Computed values

Task: estimate the r2SCAN result for YMoN3 [C2/c].
Answer: highest principal lattice thermal conductivity (LTC) at 300 K from an r2SCAN phonon BTE calculation 8.60 W/m·K